Formula	Symmetry	System	Method	Remark	Result
amorphous In-Ga-Zn-O (In:Ga:Zn = 2:1:1)	-	Zn atom (bonded to 4 O; 3.13 Å from the defect) at interstitial H (charge -1; as a hydroxyl; nearest metals Zn at 2.6 Å, Ga at 2.7 Å, In at 2.7 Å, In at 2.7 Å and Zn at 3.1 Å)	LAK on r2SCAN geometries	such values missed their lab check; a learned potential made the glass; it may ionize in a larger cell; metals trap two of the electrons, and in HSE06 such forms are almost never as stable as charge +1; the sign means little, as η is near 1	quadrupole coupling C_Q of ⁶⁷Zn 32.8 MHz
otherwise H-terminated Si(001)-(2×1)	-	reaction F* + H* → HF(g) (recombinative desorption) at facing atoms of two dimer rows (Ge-F and Ge-H), 2.36 nm² supercell	transition-state theory on rev-vdW-DF2//r2SCAN+rVV10	r2SCAN+rVV10 missed its lab check on barriers; a state with two lone dangling bonds may have a lower, spin-polarized form	log10 of the rate constant of crossing the barrier in s⁻¹ (400 °C) 0.3; log10 of the rate constant of crossing the barrier in s⁻¹ (600 °C) 3.3; log10 of the rate constant of crossing the barrier in s⁻¹ (800 °C) 5.2; log10 of the rate constant of crossing the barrier in s⁻¹ (1000 °C) 6.5
gas-phase formation of Rh(C2H5)3 and Zn(C2H5)Cl from Rh(C2H5)2Cl and Zn(C2H5)2 via ligand exchange	-	-	PW6B95-D3(BJ)//ωB97X-D3(BJ)	not checked against measurements	reaction enthalpy at 298 K -53.4 kJ/mol
low quartz (SiO2)	-	Sn–S defect pair (SnSi–SO), N↑ − N↓ equivalent to 0 μB at q = +2 and 1 μB at q = +1, higher-lying local minimum at q = +2	r2SCAN meta-GGA	it has rearranged away from the named sites; one charge is never the lowest (negative U); one charge would lose its carrier to a band; from an extrapolated curve; such values missed their lab check	relaxation energy (charge +2, from the geometry of charge +1) 1.57 eV
HfSiO4	I41/amd	La on Hf's site next to Si on Hf's site, charge -2, spin 1/2, about C1 symmetry, nucleus: O with 1 Si at 1.63 Å and 1 Hf at 2.09 Å, 2.2 Å from the atom with the most spin	DD-PBE0 on HSE06 geometries	the sign means little, as η is near 1	quadrupole coupling eQVzz/h of ¹⁷O 3.19 MHz
MgO	-	migration of the Fe interstitial, path: the lowest for long-range travel, charge +2	HSE06 hybrid DFT	a rival form or path lies close; the supercell may bias an open shell's anisotropy; not checked against measurements	lowest principal value of the saddle's elastic dipole less the ground state's orientation average (positive if it expands the crystal) -8.0 eV; middle principal value of the saddle's elastic dipole less the ground state's orientation average (positive if it expands the crystal) 4.5 eV; highest principal value of the saddle's elastic dipole less the ground state's orientation average (positive if it expands the crystal) 5.5 eV
gaseous Pt(MeCp)	-	name: (methylcyclopentadienyl)platinum	binary-encounter-Bethe (BEB) theory on G0W0 levels//ωB97X-D3(BJ)	not checked against measurements	electron-impact ionization rate coefficient (Maxwellian electrons, kT = 2 eV) 2.1e-15 m³/s; electron-impact ionization rate coefficient (Maxwellian electrons, kT = 3 eV) 1.1e-14 m³/s; electron-impact ionization rate coefficient (Maxwellian electrons, kT = 5 eV) 5.2e-14 m³/s; electron-impact ionization rate coefficient (Maxwellian electrons, kT = 10 eV) 2.1e-13 m³/s
single Ru atom adsorbed at an A-type, square-microfaceted step of Os(0001)	-	-	r2SCAN+rVV10	-	distance to the nearest Os atom (at the step's foot) 2.52 Å; Bader charge (at the step's foot) 0.04 e; magnitude of its Hirshfeld spin moment (at the step's foot) 0.85 μB
wurtzite-structure AlN containing 8.33 at.% gallium and 8.33 at.% yttrium relative to total cations	-	cell relaxed to zero stress, single Al40Ga4Y4N48 SQS, lowest-energy polarization inversion path found with no imposed uniformity, 48 f.u.	HSE06 on r2SCAN+rVV10 geometries	-	calculated band gap (at the transition state) 4.39 eV
F⁻-induced Al–N bond scission in the AlN model cluster Al(NH2)2(NH3)-NHAl(NH2)2(NH3) in water	-	explicit solvation by 3 further H2O, 1 mol dm⁻³ etchant, mechanism in which the metal first coordinates the new ligand	LC-ωPBE-D3(BJ)/SMD//B3LYP-D4	this method missed its lab check; includes the metal's uptake of water; the metal may hold too few waters; forms with a further bridge, which can be much lower, were left out	Gibbs energy of the product complex relative to the separated reactants (25 °C) -122.2 kJ/mol
near-interfacial O_i defect in an a-ZrO2/a-Al2O3 stack	-	4.4 Å into amorphous ZrO2 from interface 2, bonded to 2 O + 1 Zr at charge +2 and to 3 Zr at charge -2	HSE06 hybrid DFT	one site in one model; includes a wider rearrangement of the stack; the defect moves or rebonds away from this site; its depth differs with its charge; this method missed its lab check	effective correlation energy U (charge -1) -0.44 eV
β-ZrF4(100) with one added ZrF4 unit	-	reaction Zr* + 4 F* + Htfac(g) → ZrF3(tfac)(g) + HF(g) (tfac = trifluoroacetylacetonate) at the added Zr atom (originally bonded to 6 F), 1.54 nm² cell	RPBE//r2SCAN+rVV10	r2SCAN+rVV10 missed its lab check on which materials etch	overall reaction energy per atom removed 0.01 eV
TaN	P-6m2	V_N–I complex, I coordination: 6 Ta + 8 N, incl. E_f of the N vacancy, μ_I from I2(g), μ_N from elemental N	r2SCAN meta-GGA	not checked against measurements; the small cell strains the trapped impurity, raising its energy	solution energy (without zero-point energy) 12.80 eV; solution energy (with zero-point energy) 12.85 eV
AlN	-	Zn–Ca defect pair (ZnAl–CaAl), charge +1, spin 3/2, about Cs symmetry, nucleus: Al with 4 N at 1.86 to 1.89 Å, 3.97 Å from the atom with the most spin, mean of 2 alike	DD-PBE0 on HSE06 geometries	a state with opposed spins is lower; the ground state is unsure; the isotropic part lacks core polarization	isotropic ²⁷Al hyperfine coupling a -8.29 MHz; axial ²⁷Al hyperfine coupling b (A∥ = a + 2b) 0.26 MHz
the reactant complex of the gas-phase addition Mo((CH3)3CN)2(N(CH3)2)2 + N2H4 → Mo((CH3)3CNH)((CH3)3CN)(N(CH3)2)2(NH2NH)	-	singlet	ωB97M-V//ωB97X-D3(BJ)	not checked against measurements	enthalpy at 298 K relative to the separated reactants -24.7 kJ/mol
ZrN	Fm-3m	V_Zr–P complex, P neighboring 1 N, incl. Zr vacancy formation, μ_P from PH3 with H2 as product, μ_Zr from pure Zr	RPBE on rescaled r2SCAN geometries	not checked against measurements	solution energy (without zero-point energy) 5.54 eV; solution energy (with zero-point energy from r2SCAN) 5.37 eV